Within DD-r2SCANH with spin-orbit coupling, CdCa₃Se₄ (#139) is found to have a calculated energy gap of 2.41 eV.